Within SevenNet-0 (machine-learned potential), high quartz (SiO2) is found to have an energy relative to the C2221 structure of 8.80 meV/atom.